Na7PbLi8S8 (C2/m, No. 12), small pair separation / PBEsol0 (remark: doubtful: it includes the strain energy of another functional's geometry) / E(pair) − E(isolated defects): -1.097 eV
Hf2TiVO8 (Pmmm, No. 47), erbium-for-hafnium substitution (Er(Hf)) (site 1 of 2), 1/6 substitution / r2SCAN / D(E) averaged from about 0.4 eV below to about 0.4 eV above EF: 0.118 states/eV per atom / degree of spin polarisation around EF: 35.25 % / M_tot per cell: 5 Bohr magnetons / maximum local spin moment: 2.932 Bohr magnetons
La2CoNiO6 (R-3, No. 148) / PBEsol / net spin moment: 0.2 μB/atom
Zr4Ag (I4/mmm, No. 139), neutral zirconium self-interstitial (Zr(i)), 25-atom host supercell, Zr-rich regime / PBEsol / defect formation energy: 4.0 eV